gaseous Ga(iPrCp) / PBE0-D3(BJ) / min. d(Ga-C) (central atom–ligand): 2.402 angstrom / upper end of the range of central Ga to ligand C distances: 2.428 angstrom / intrinsic atomic orbital charge on the central Ga: 0.25 e / Bader partial charge on the Ga centre: 0.49 e
gaseous [Ga(tBu)3]2 / PBE0-D3(BJ) / min. d(Ga-C) (central atom–ligand): 2.013 angstrom / upper end of the range of central Ga to ligand C distances: 2.023 angstrom / intrinsic atomic orbital charge on the central Ga: 0.72 e / Bader partial charge on the Ga centre: 1.24 e / M···M distance (M = central atom): 5.055 angstrom
gaseous GaMe(iBu)⁺, singlet, cation of: isobutyl(methyl)gallium / ωB97X-D3(BJ) / distance from the Ga centre to the nearest ligand C atom: 1.911 angstrom / longest Ga–C distance from the central atom to a ligand: 1.927 angstrom / carbon–gallium–carbon angle: 179 deg
gaseous GaMe3(NMe3)⁺, doublet, cation of: trimethyl(trimethylamine)gallium / ωB97X-D3(BJ) / distance from the Ga centre to the nearest ligand C atom: 1.949 angstrom / longest Ga–C distance from the central atom to a ligand: 2.423 angstrom / r(Ga-N): 2.065 angstrom / narrowest C–Ga–C angle: 97 deg / largest ∠C–Ga–C: 137 deg / smallest angle between Ga–C and Ga–N bonds at the same Ga atom: 101 deg
gaseous GaMe2(OSiMe3)⁻, doublet, anion of: dimethyl(trimethylsiloxo)gallium / ωB97X-D3(BJ) / distance from the Ga centre to the nearest ligand C atom: 2.023 angstrom / longest Ga–C distance from the central atom to a ligand: 2.035 angstrom / r(Ga-O): 1.907 angstrom / carbon–gallium–carbon angle: 113 deg / smallest angle between Ga–C and Ga–O bonds at the same Ga atom: 104 deg / largest C–Ga–O bond angle: 107 deg
gaseous Ga(C5Me5)Me, name: methyl(pentamethylcyclopentadienyl)gallium / ωB97X-D3(BJ) / distance from the Ga centre to the nearest ligand C atom: 2.046 angstrom / longest Ga–C distance from the central atom to a ligand: 2.433 angstrom / C-Ga-C5Me5 angle: 125 degrees
gaseous GaMe2(iPr)⁺, doublet, cation of: isopropyldimethylgallium / ωB97X-D3(BJ) / distance from the Ga centre to the nearest ligand C atom: 1.926 angstrom / longest Ga–C distance from the central atom to a ligand: 2.297 angstrom / narrowest C–Ga–C angle: 103 deg / largest ∠C–Ga–C: 153 deg
gaseous Ga(EtCp)Me, name: (ethylcyclopentadienyl)(methyl)gallium / ωB97X-D3(BJ) / distance from the Ga centre to the nearest ligand C atom: 2.034 angstrom / longest Ga–C distance from the central atom to a ligand: 2.598 angstrom / C-Ga-EtCp angle: 134 degrees